Calculated properties

Be-doped wurtzite ZnO with Be on 25% of cation sites, (0001) film at +1% biaxial strain, one quasi-random Zn36Be12O48 cell, uniform polarization reversal through the layered hexagonal structure by r2SCAN+rVV10 (remark: this method missed its lab check; real films switch at far lower fields) → intrinsic coercive field from the path's steepest slope (forward) 27.5 MV/cm, intrinsic coercive field from the path's steepest slope (backward) 28.9 MV/cm
hydroxylated monoclinic HfO2(001), with 7.6 bridging OH per nm², then modified (OH replaced by Cl: 5.7 per nm²), recoil ejection of HfCl from the surface, kick along the outward normal to the group HfCl as a whole with ligands that it shared with its neighbours, which has 4 Hf-O, 1 Hf-Cl and 1 Cl-Hf bonds to the surface and whose Hf lies 2.52 Å below the highest atom, 1.06 nm² cell at 0 K, one trajectory after a recoil of 13.77 eV, the departing fragment being the kicked atoms with any ligands that hung on them, less any that have broken away by r2SCAN molecular dynamics (remark: may be off, as the trajectory didn't conserve energy well) → magnetic moment within the departing fragment's atomic spheres (at 247.3 fs) 0.00 μB, magnetic moment within the departing fragment's atomic spheres (at 414.84 fs) 0.00 μB, magnetic moment within the departing fragment's atomic spheres (at 575.34 fs) 0.00 μB
clean (10-10) face of GaN, reaction SiH2Cl2(g) → SiH2Cl* + Cl* (dissociative adsorption; SiH2Cl goes to the Ga atom and Cl to the N atom) at two top atoms that face each other across a trough (bare Ga and bare N), 1.32 nm² cell by transition-state theory on ωB97M-V//r2SCAN+rVV10 (remark: r2SCAN+rVV10 missed its lab check on barriers; a lower path may exist) → log10 of the rate of crossing the barrier in s⁻¹ (from the gas at 1 Torr, per free site, 700 °C) -11.4, log10 of the rate of crossing the barrier in s⁻¹ (from the gas at 1 Torr, per free site, 900 °C) -9.1, log10 of the rate of crossing the barrier in s⁻¹ (from the gas at 1 Torr, per free site, 1100 °C) -7.5, log10 of the rate constant of crossing the barrier in s⁻¹ (from the adsorbed state, 700 °C) -4.2, log10 of the rate constant of crossing the barrier in s⁻¹ (from the adsorbed state, 900 °C) -1.4, log10 of the rate constant of crossing the barrier in s⁻¹ (from the adsorbed state, 1100 °C) 0.6
Zn monomer on Mo(211) by transition-state theory on RPBE with r2SCAN+rVV10's prefactor (remark: the same calculation in r2SCAN+rVV10 missed its lab check on barriers; the prefactor is assumed, and may be tenfold off) → rate per path of exchange with a surface atom (25 °C) 1.3e-13 s⁻¹, rate per path of exchange with a surface atom (100 °C) 1.6e-08 s⁻¹, rate per path of exchange with a surface atom (250 °C) 0.0097 s⁻¹, rate per path of exchange with a surface atom (400 °C) 16 s⁻¹
c-[CH(O)CHCHCHCHCH]* + O* → c-[CCHCH(O)CHCHCH]* + OH* on W(110) by optB88-vdW//rev-vdW-DF2 (remark: not checked against measurements) → reaction energy (each species adsorbed separately) 0.83 eV
a free-standing (001) film of 6 cation layers cut from tetragonal (P42/nmc) Hf0.5Zr0.5O2, indexed on a 3.6 × 3.6 × 5.2 Å cell, Hf and Zr in alternate planes, with 2 NH3 taken up on each face per 26 Å² cell by r2SCAN+rVV10 (remark: not checked against measurements; the bare film is only metastable; it may have no barrier to the lower form; sensitive to the arrangement of H; only metastable) → change in ionisation energy from the bare film (from the bulk band edge, mean of both faces) -3.54 eV
amorphous InGaZnO4, In atom (bonded to 6 O; 3.83 Å from the defect) at an O vacancy with one H 2.3 Å away (charge +1; as H on metal; the missing O was bonded to 1 In, 1 Ga and 2 Zn; the metals nearest to the vacant site are Ga at 2.0 Å, Zn at 2.2 Å, Zn at 2.4 Å, In at 3.0 Å and Ga at 3.1 Å) by r²SCAN (remark: not checked against measurements; a learned potential made the glass; without the cell's charged background, about 0.2 eV higher per unit of positive charge; with the core hole its sign may differ) → initial-state In 1s binding-energy shift (relative to its element's mean in the defect-free film) -0.21 eV, initial-state In 1s binding-energy shift (relative to the same atom without the defect) 0.26 eV
β-Si3N4(0001) with 6.0 F and 6.0 NH per nm², etch step (*N)2(*NH)SiF + CH3F(g) → (*N)2SiF2 + *NH(CH3) (CH3F breaking the Si-N back bond (to *NH)), 1.50 nm² cell by HSE06-D3(BJ)//r2SCAN+rVV10 with a CCSD(T) cluster correction (remark: not checked against measurements; the path runs on past a lower adduct) → reaction energy (from the separated reactants to the product) 2.05 eV
entrance-channel complex of the gas-phase PtF6 + CH3CH2OH → Pt(CH3CH2O)F5 + HF protolysis, triplet by PW6B95-D3(BJ)//ωB97X-D3(BJ) (remark: not checked against measurements; strong spin-orbit coupling is left out) → enthalpy at 298 K relative to the separated reactants -155.3 kJ/mol
CNTi2 (I41/amd), Ti-vacancy-assisted migration of Ti-site Sb, an ordered alloy by r²SCAN (remark: this method missed its lab check) → activation energy of diffusion at a fixed vacancy concentration 3.99 eV
SiO2/Si0.75Ge0.25(001) strained to Si, Si dangling bond (backed by two Si and one Ge, a model of the Pb1 centre) near the interface, 1.0 Å into the Si0.75Ge0.25 from interface 1, total charge 0, reaction: Si• + NH3 → Si-NH2 + H by r2SCAN + transition-state theory with a kT/h prefactor (remark: one path at one site in one model; the bonds that change differ from those named; the released atom ends up bonded, not free; not checked against measurements) → log10 of the zero-point-corrected forward rate per second (at 125 °C) -6.0, log10 of the zero-point-corrected forward rate per second (at 400 °C) 2.0
amorphous In-Ga-Zn oxide (In:Ga:Zn = 2:1:1), O atom (neighbours Ga at 1.83 Å (which has 4 O), In at 2.19 Å (5 O), In at 2.21 Å (6 O), In at 2.58 Å (6 O)), defect-free, quenched sample 5, 1 eV broadening, energy scale calibrated to ZnO's measured peak by LAK with a full core hole on r2SCAN geometries (remark: such values missed their lab check; a learned potential made the glass) → onset of the O K-edge absorption (where the cross-section reaches 0.25 Mb) 532.05 eV, centroid of the O K-edge absorption (over 528 to 548 eV) 538.18 eV, peak energy of the O K-edge absorption (1st of 3 peaks) 533.6 eV, peak energy of the O K-edge absorption (2nd of 3 peaks) 536.8 eV, peak energy of the O K-edge absorption (3rd of 3 peaks) 542.4 eV
zirconium disilicide (Cmcm), Cu interstitial by r²SCAN → Bader charge of Cu -0.81 e, magnetic moment of Cu 0 μB, relaxation volume 11.1 Å³, shortest Cu-Si distance 2.27 Å, shortest Cu-Zr distance 2.92 Å
an As vacancy near the interface of pseudomorphic Al0.25Ga0.75As on GaAs(001), 0.7 Å into the GaAs from interface 1, at a site bonded to 4 Ga by r²SCAN (remark: one site in one model; the same calculation in HSE06 missed its lab check) → transition level above valence band of GaAs (+1/-1) 0.45 eV
the aqueous cleavage of the Si-N bond of Si(NH2)2(OH)-N(SiH3)2 (a cluster model of silicon nitride) by H2PO4⁻, 3 further explicit waters, etchant at 1 mol/L, associative path by ωB97M-V/C-PCM//B3LYP-D4 (remark: this method missed its lab check) → Gibbs energy of the reactant complex relative to the separated reactants (25 °C) 4.0 kJ/mol, Gibbs energy of the first transition state relative to the separated reactants (Si-O forms, 25 °C) 51.4 kJ/mol, Gibbs energy of the first intermediate relative to the separated reactants (adduct, 25 °C) 43.9 kJ/mol, Gibbs energy of the second transition state relative to the separated reactants (H transfer, 25 °C) 50.4 kJ/mol, Gibbs energy of the second intermediate relative to the separated reactants (adduct, 25 °C) -8.8 kJ/mol, Gibbs energy of the third transition state relative to the separated reactants (H transfer, 25 °C) 20.4 kJ/mol
B1-MgO/B1-ZnO (111) superlattice, 3 and 1 cation planes in turn, stress-free, space group R-3m, pseudocubic axes a ≤ b ≤ c, single domain at 0 K and fixed strain by r2SCAN+rVV10 with PBEsol's Born charges and ε∞ (remark: not checked against measurements; r2SCAN+rVV10 misses the rise in permittivity seen in real (Be,Mg)O films) → mean static permittivity 12.0, static permittivity normal to the layers 11.1, static permittivity along a 12.0, static permittivity along b 12.0, static permittivity along c 12.0